Simulation summary

Li10Mg3Zn7N10 [P-4m2], (105) surface by r2SCAN (remark: may be polar) => surface energy 1.1 J/m²
BaLaO8Y4 [P2_1/m, monoclinic] by r2SCAN => bulk modulus 126 GPa
Lu3Zr2Bi3 [P63/mcm] by r2SCAN+rVV10 => shear modulus 41 GPa, Young's modulus 105 GPa
Ga20O39Sn5Te (110) surface [Cm, monoclinic] by r2SCAN (remark: may be polar) => surface energy 1.2 J/m²
LiSr2TcO6 [I4/m] by r2SCAN => density 5.19 g/cm³, energy above competing phases -52 meV/atom, cohesive energy 5.24 eV/atom
MgSeSiSr4Te2 [P6_3/mmc, hexagonal] by r2SCANh => magnetic moment 0.0 μB per atom
CoPt2 [P6_3mc, hexagonal] by PBEsol => bulk modulus 260 GPa
CsSc6Ta6Ge3C6Cl6 [P-62m] by r2SCAN => volume 18 Å³ per atom
TiPt2Cd [I4/mmm], (114) surface by r2SCAN => surface energy 1.6 J/m²
KAg3Zn2Cl8 [Pmn21] by r2SCAN => density 3.50 g/cm³, energy above competing phases 6 meV/atom, cohesive energy 2.80 eV/atom
Bi2Ni9S6Se2 [Pmmm, orthorhombic] by r2SCAN => density 7.30 g/cm³, energy above competing phases 50 meV/atom, cohesive energy 4.01 eV/atom, states at Fermi level 0.31 per eV per atom
BeIn2Li2Mg5Te10 [P1, triclinic] by r2SCAN+rVV10 => formation energy -0.8 eV per atom
K2NiF4-type O4Sr2Zr by r2SCAN0 => formation energy -3.4 eV per atom
Au4CaInZn [I-4m2, tetragonal] by MS2 => density 12.62 g/cm³, states at Fermi level 0.36 per eV per atom
C4LiNa3O8 [P-1, triclinic] by r2SCAN+rVV10 => formation energy -1.7 eV per atom
Hf2K3NaTe6 [C2/m, monoclinic] by r2SCAN+rVV10 => formation energy -1.2 eV per atom